* MnP-type palladium monosilicide: HSE12 density of states N(E) averaged over approximately EF ± 0.4 eV 0.192 states/eV per atom
* tetragonal ZrTiSi (space group P4/nmm, tetragonal), superlattice period 1 + 1: DFT (LDA) density of states N(E) averaged over approximately EF ± 0.4 eV 0.761 states/eV per atom
* BaRh3Pb2 (space group P6/mmm): DFT (r2SCAN) density of states N(E) averaged over approximately EF ± 0.4 eV 0.456 states/eV per atom
* orthorhombic Co₂PtPdCuSi (space group Pmm2, orthorhombic), superlattice period 3 + 3: BEEF-vdW density of states N(E) averaged over approximately EF ± 0.4 eV 0.979 states/eV per atom, near-EF spin polarization -60.42 %, maximum local spin moment 1.909 Bohr magnetons